Calculated properties

r²SCAN run on zinc-blende GaP [F-43m], Y on Ga's site, charge 0, atom: Ga with 4 P at 2.36 Å, 5.4 Å from the defect finished: Bader charge of Ga (ground state) = 0.80 e, change in the Bader charge of Ga (from the perfect crystal) = 0.00 e